Computed values

LiAlSe₂ [R3m] / SevenNet-0 (machine-learned potential) / E_form: -1.00 eV/atom
Ru₂RhNi₂Ga₅ [R-3m] / OFR2 / optical reflectance for 589 nm light: 47.52 % / real refractive index (589 nm): 2.789 / extinction coefficient k at 589 nm: 2.627 / real refractive index (193 nm): 2.525 / extinction coefficient k at 193 nm: 2.317
WB₄ [Immm], sheared by +1.12% between the [100] and [010] axes / HISS+SOC / electronic DOS in a window of about ±0.2 eV centered on the Fermi energy: 0.056 states/eV per atom / strain energy: 1.029 meV/atom / shear stress: 3.598 GPa
V₄AlSn [I422] / DFT (LDA) / electronic DOS in a window of about ±0.2 eV centered on the Fermi energy: 0.994 states/eV per atom
Hf₂Mn₃Fe [R-3m] / DFT (PBEsol) / V/N: 13.5 Å3/atom
BeCu₂ZrS₄ [Fmm2] / DFT (PBEsol) / V/N: 17.9 Å3/atom
Ca₃Ga₄Al₂ [C2/m] / PET-MAD-S 1.6 (machine-learned potential) / B0: 51 GPa
HfZr₂In [P4/mmm] / hybrid DFT (HSE06) / theoretical energy band gap: 0.00 eV